Crystal & System & Functional & Remark & ⁷¹Ga quadrupolar coupling constant C_Q [MHz] \\
\hline
melt-quenched amorphous InGaZnO4 (quench rate 3 K/ps) & Ga atom (bonded to 4 O; 3.85 Å from the defect) at interstitial H (charge -1; as H on metal; nearest metals Zn at 1.8 Å, Zn at 2.0 Å, Ga at 2.0 Å, Ga at 2.8 Å and Zn at 3.1 Å) & LAK on r2SCAN geometries & such values missed their lab check; a learned potential made the glass; usually not the lowest form at this charge & 11.9 \\